Task: estimate the HSE06 ΔSCF on r2SCAN+rVV10 geometries result for a surface Hf atom (bonded to 6 O, and to Se of the adsorbate; 3.3 Å below the adsorbate-free surface's top heavy atom) beside intact adsorbed H2Se on a-HfO$_2$ with OH coverage of 6.7 nm⁻² (adsorbate coverage of 0.84 per nm²) (remark: its lab check passed, but had no case like this; one small patch, and a learned potential made the glass; its calibration, in a metal, may not carry over; less sure for a transition metal in a compound).
Answer: binding energy E$_b$ of the hafnium 4f7/2 level with respect to the vacuum level of the surface without adsorbates (calibrated to one measured line) 20.74 eV